| Compound | Space group | Functional | Result | measured |
|---|---|---|---|---|
| orthorhombic Br1 In1 | Cmcm | r2SCAN+rVV10 | D_calc 5.20 g/cc; cohesion energy 2.81 eV atom⁻¹ | density 4.96 g/cm³ (orthorhombic) |
| monoclinic Cr4 O6 Sr1 | P2_1/m | r2SCAN+U | D_calc 4.86 g/cc; formation energy with respect to competing phases 48 meV per atom; density of states at the Fermi level 0.03 per eV per atom | - |
| monoclinic Co1 P2 | P2_1/c | r²SCAN | D_calc 5.18 g/cc; formation energy with respect to competing phases -10 meV per atom; cohesion energy 4.35 eV atom⁻¹ | density 5.08 g/cm³ (monoclinic, 300 K) |
| tetragonal F2 H1 Li1 | I-42d | GGA-PBE | D_calc 1.71 g/cc; formation energy with respect to competing phases 8 meV per atom; cohesion energy 3.86 eV atom⁻¹ | F2 H1 Li1 (R-3m): density 2.22 g/cm³ |
| cubic Mg1 Sn1 Zn1 | F-43m | r²SCAN | D_calc 5.34 g/cc; formation energy with respect to competing phases 23 meV per atom; cohesion energy 2.27 eV atom⁻¹; density of states at the Fermi level 0.19 per eV per atom | - |
| MnFe2Sn2O7(OH)3 | Pmn21 | r²SCAN | D_calc 5.47 g/cc; formation energy with respect to competing phases 58 meV per atom; cohesion energy 4.61 eV atom⁻¹ | - |
| MgCoO(AsO4) | C2/c | r2SCAN+U | D_calc 4.25 g/cc | - |
| tetragonal Ag2 Cd1 Gd2 | P4/mbm | r²SCAN | D_calc 8.73 g/cc; formation energy with respect to competing phases 19 meV per atom; cohesion energy 3.25 eV atom⁻¹; density of states at the Fermi level 0.78 per eV per atom | - |
| monoclinic Cs1 S8 Sc5 | C2/m | r²SCAN | D_calc 3.15 g/cc; formation energy with respect to competing phases -5 meV per atom; cohesion energy 5.35 eV atom⁻¹ | - |
| NaLu5C2O4 | C2/m | r²SCAN | D_calc 10.01 g/cc; formation energy with respect to competing phases 42 meV per atom; cohesion energy 6.45 eV atom⁻¹ | - |
| tetragonal Ag1 Al1 Be2 Te4 | I-4 | r2SCAN+rVV10 | D_calc 5.30 g/cc; formation energy with respect to competing phases 31 meV per atom; cohesion energy 3.49 eV atom⁻¹ | - |
| Li4PtSn3 | R-3m | r²SCAN | D_calc 6.71 g/cc; cohesion energy 3.13 eV atom⁻¹; density of states at the Fermi level 0.40 per eV per atom | - |
| tetragonal Au1 F4 Na1 | P4_2/m | r²SCAN | D_calc 4.71 g/cc; formation energy with respect to competing phases 102 meV per atom; cohesion energy 3.15 eV atom⁻¹ | Au1 F4 Na1 (KBrF4 type, I4/mcm): density 5.88 g/cm³ (powder, X-ray density) |
| rhombohedral Ca1 Hf1 N2 | R-3m | GGA-PBE | D_calc 7.77 g/cc; cohesion energy 6.27 eV atom⁻¹ | - |
| rhombohedral Bi1 F1 S1 | R-3m | r2SCAN+D4 | D_calc 6.56 g/cc | - |
| orthorhombic Si1 Ta1 V1 | Pnma | r²SCAN | D_calc 9.94 g/cc; cohesion energy 6.45 eV atom⁻¹; density of states at the Fermi level 0.36 per eV per atom | - |
| Na4I3Br | Cmcm | GGA-PBE | D_calc 3.32 g/cc; formation energy with respect to competing phases 18 meV per atom; cohesion energy 2.54 eV atom⁻¹ | - |
| hexagonal Lu1 Pt1 Sn1 | P-62m | GGA-PBE | D_calc 12.72 g/cc; formation energy with respect to competing phases -158 meV per atom; cohesion energy 5.32 eV atom⁻¹; density of states at the Fermi level 0.34 per eV per atom | - |
| rhombohedral Al6 Ni3 Si1 | R-3m | GGA-PBE | D_calc 4.21 g/cc; formation energy with respect to competing phases 10 meV per atom; cohesion energy 4.40 eV atom⁻¹; density of states at the Fermi level 0.23 per eV per atom | - |
| rhombohedral B1 H7 Mg2 | R-3m | r²SCAN | D_calc 1.23 g/cc; formation energy with respect to competing phases 69 meV per atom; cohesion energy 2.79 eV atom⁻¹ | - |
| orthorhombic B2 Ni1 Ta1 | Pnma | r²SCAN | D_calc 11.40 g/cc; formation energy with respect to competing phases 19 meV per atom; cohesion energy 6.90 eV atom⁻¹; density of states at the Fermi level 0.37 per eV per atom | B2 Ni1 Ta1 (phase not stated): density 10.1 g/cm³ |
| tetragonal Ga3 Ti2 | P4/m | r²SCAN | D_calc 6.54 g/cc; formation energy with respect to competing phases -6 meV per atom; cohesion energy 4.08 eV atom⁻¹; density of states at the Fermi level 0.52 per eV per atom | - |
| tetragonal Cr1 Mg1 O2 | I4/mcm | r2SCAN+U | D_calc 4.19 g/cc; formation energy with respect to competing phases 236 meV per atom | - |
| hexagonal Cl9 La2 Y1 | P6_3 | r²SCAN | D_calc 3.03 g/cc; formation energy with respect to competing phases 79 meV per atom; cohesion energy 4.63 eV atom⁻¹ | - |